| Formula | Symmetry | Case | Method | Result |
|---|---|---|---|---|
| matlockite-type BaFCl | - | +1% axial strain in the [110] direction | DFT (LDA) | calculated band gap 5.18 eV |
| MgZnHgTe3 | Imm2 | - | r2SCAN+D3(BJ)-ATM | calculated band gap 1.20 eV |
| tetragonal NaZnP | P4/nmm | - | PET-OMAD-S (machine-learned potential) | volume 18.4 Å³/atom |
| rhombohedral Pb3Ge2Te5 | R-3m | biaxially strained by +1% in the (10-10) plane | DFT-PBEsol | hole mass (harmonic mean over directions) 0.102 m_e; energy relative to the unstrained cell 1.529 meV/atom; mean in-plane stress, positive in tension 0.853 GPa |
| Ni4Al2BiSb | Pm | -0.5% uniaxial strain along [001] | DFT (LDA) | density of states within about 0.2 eV of the Fermi level 0.393 states/eV per atom; energy relative to the unstrained cell 0.112 meV/atom; uniaxial stress, positive in tension -0.495 GPa |
| fluorite-type NiSi2 | - | biaxially strained by +2% in the (111) plane | SevenNet-l3i5 (machine-learned potential) | energy relative to the unstrained cell 4.163 meV/atom; mean in-plane stress, positive in tension 2.598 GPa |
| SnNbS2Se2 | P3m1 | at 2 GPa | r2SCAN+rVV10 | density of states within about 0.2 eV of the Fermi level 0.499 states/eV per atom |
| monoclinic Al2Zr2O7 | C2/m | under 4 GPa | DFT-PBEsol | calculated smallest direct gap 3.425 eV |
| trigonal In3B3P5As | P3m1 | -1% axial strain in the [0001] direction | MACE-MPA-0 (machine-learned potential) | volume 18.9 Å³/atom |
| orthorhombic TiHfO4 | Cmmm | biaxially strained by -0.8% in the (001) plane | DFT-PBEsol | mean electron mass 0.98 m_e |
| Zn4SSe3 | Cm | - | DFT-PBEsol | volume 21.6 Å³/atom |
| NiAl7 | I4/mmm | +2.4% biaxial strain in the (001) plane | MEAM (force field) | energy relative to the unstrained cell 6.730 meV/atom; mean in-plane stress, positive in tension 2.902 GPa |